First-principles data

According to DD-RSH-CAM with spin-orbit coupling, LiO2Ta (space group No. 194) has a calculated excess of the smallest direct bandgap over the fundamental bandgap at the DD-RSH-CAM level of 0.00 eV.
According to DD-RSH-CAM, β-boron trioxide has a calculated excess of the smallest direct bandgap over the fundamental bandgap at the DD-RSH-CAM level of 0.19 eV.
At the DD-RSH-CAM with spin-orbit coupling level, MgCd2Te3 (space group Cc) shows a calculated excess of the smallest direct bandgap over the fundamental bandgap at the DD-RSH-CAM level of 0.00 eV.
According to DD-RSH-CAM with spin-orbit coupling, C2Ca3F5LaN4 (space group No. 8) has a calculated excess of the smallest direct bandgap over the fundamental bandgap at the DD-RSH-CAM level of 0.27 eV.
At the DD-RSH-CAM with spin-orbit coupling level, SrCd2As2 (space group P-3m1) shows a calculated excess of the smallest direct bandgap over the fundamental bandgap at the DD-RSH-CAM level of 0.00 eV.
According to DD-RSH-CAM with spin-orbit coupling, Cs2GaLi3O4 (space group No. 72) has a calculated excess of the smallest direct bandgap over the fundamental bandgap at the DD-RSH-CAM level of 0.00 eV.
At the DD-RSH-CAM with spin-orbit coupling level, LaO9V3 (space group No. 20) shows a calculated excess of the smallest direct bandgap over the fundamental bandgap at the DD-RSH-CAM level of 0.15 eV.
According to DD-RSH-CAM, S2SmTl (space group No. 166) (remark: 4f levels left out) has a calculated excess of the smallest direct bandgap over the fundamental bandgap at the DD-RSH-CAM level of 0.89 eV.
According to DD-RSH-CAM with spin-orbit coupling, Li6ZnO4 (space group P42/nmc) has a calculated excess of the smallest direct bandgap over the fundamental bandgap at the DD-RSH-CAM level of 0.00 eV.
At the DD-RSH-CAM with spin-orbit coupling level, ScInS2 (space group P63/mmc) shows a calculated excess of the smallest direct bandgap over the fundamental bandgap at the DD-RSH-CAM level of 1.27 eV.
According to DD-RSH-CAM, ErLiS2 (space group No. 166) (remark: 4f levels left out) has a calculated excess of the smallest direct bandgap over the fundamental bandgap at the DD-RSH-CAM level of 1.22 eV.
According to DD-RSH-CAM, monocalcium aluminate (CaAl2O4) (space group No. 5) has a calculated excess of the smallest direct bandgap over the fundamental bandgap at the DD-RSH-CAM level of 0.14 eV.
At the DD-RSH-CAM with spin-orbit coupling level, SbSiTe3 (space group No. 148) shows a calculated excess of the smallest direct bandgap over the fundamental bandgap at the DD-RSH-CAM level of 0.00 eV.